Computed values

## CoCu in No. 10
MACE-MPA-0 (machine-learned potential) results
enthalpy of formation: 0.15 eV atom⁻¹

## Sn$_2$SiGeO$_8$ in No. 59
LAK results
remark: doubtful: it includes the strain energy of another functional's geometry
enthalpy of formation: -2.10 eV atom⁻¹

## Na3Er3NiAs4 in P63mc
PBE results
enthalpy of formation: -0.82 eV atom⁻¹

## Hf2Se3Te in P-3m1
rSCAN results
remark: doubtful: it includes the strain energy of another functional's geometry
enthalpy of formation: -1.39 eV atom⁻¹

## MgZnAs$_2$O$_7$ in No. 5, C2 site ordering, fraction of unlike pairs = 33%
PBEsol+D3 results
remark: doubtful: it includes the strain energy of another functional's geometry
enthalpy of formation: -1.64 eV atom⁻¹

## YRu3GaBi in P-6m2
PBE results
remark: doubtful: it includes the strain energy of another functional's geometry
enthalpy of formation: -0.02 eV atom⁻¹

## In$_7$CCl$_{12}$ in No. 148
PBE+D3(BJ) results
remark: doubtful: it includes the strain energy of another functional's geometry
enthalpy of formation: -0.80 eV atom⁻¹

## NiGaAs in No. 216
LDA results
enthalpy of formation: -0.33 eV atom⁻¹

## KScO$_2$ in No. 141
PBEsol results
enthalpy of formation: -2.51 eV atom⁻¹

## SnBiSbSe$_4$ in No. 160
rVV10 results
enthalpy of formation: -0.36 eV atom⁻¹

## GeSiO4 in P21/c
r2SCAN results
enthalpy of formation: -2.33 eV atom⁻¹

## IrAg in Cmmm
SevenNet-l3i5 (machine-learned potential) results
enthalpy of formation: 0.40 eV atom⁻¹

## Pd$_2$NiAg$_2$Cu$_7$ in No. 25
LDA results
enthalpy of formation: 0.01 eV atom⁻¹

## In$_4$AlP$_4$As in No. 44
MACE-MPA-0 (machine-learned potential) results
enthalpy of formation: -0.30 eV atom⁻¹

## ScSbSeTe$_2$ in No. 44
PBE results
enthalpy of formation: -0.46 eV atom⁻¹

## AgInO3 in R3m
revPBE results
remark: doubtful: it includes the strain energy of another functional's geometry
enthalpy of formation: -0.49 eV atom⁻¹

## HfWN$_2$ in No. 8
PET-OMAD-S (machine-learned potential) results
enthalpy of formation: -0.98 eV atom⁻¹

## ZrSn3S8 in C2/m
PBE+D3(BJ) results
enthalpy of formation: -0.78 eV atom⁻¹

## NbVN$_2$ in No. 25
PET-OMAD-S (machine-learned potential) results
enthalpy of formation: -1.31 eV atom⁻¹

## Pb2ZrTiO4S2 in I4mm
LDA results
enthalpy of formation: -2.22 eV atom⁻¹

## Ba$_2$SbNbO$_6$ in No. 123
PBE results
remark: doubtful: it includes the strain energy of another functional's geometry
enthalpy of formation: -2.38 eV atom⁻¹

## YAl$_2$Cu$_3$O$_6$ in No. 12
LDA results
remark: doubtful: it includes the strain energy of another functional's geometry
enthalpy of formation: -2.43 eV atom⁻¹

## Au$_2$InAl$_3$ in No. 42
MACE-MPA-0 (machine-learned potential) results
enthalpy of formation: -0.15 eV atom⁻¹

## Na$_2$HCl in No. 166
PBEsol results
enthalpy of formation: -0.99 eV atom⁻¹

## GeSi2C2Sn in Imm2
optB88-vdW results
remark: doubtful: it includes the strain energy of another functional's geometry
enthalpy of formation: 0.37 eV atom⁻¹

## AlB$_2$As$_3$ in No. 187
LDA results
enthalpy of formation: 0.28 eV atom⁻¹

## Co2Cd2N in Cmmm
PBE results
remark: not the ground state
enthalpy of formation: 0.37 eV atom⁻¹

## LaCr$_9$Si$_4$ in No. 140
PBE results
enthalpy of formation: -0.21 eV atom⁻¹

## VFeP$_8$ in No. 15
PBE results
enthalpy of formation: -0.30 eV atom⁻¹

## Y$_2$Fe$_5$Ni$_5$ in No. 38
PBE results
enthalpy of formation: -0.19 eV atom⁻¹

## In$_2$GaAlSb$_4$ in No. 25
PBE results
remark: doubtful: it includes the strain energy of another functional's geometry
enthalpy of formation: -0.14 eV atom⁻¹

## Cu3Ni in Pm-3m
PBEsol results
enthalpy of formation: 0.01 eV atom⁻¹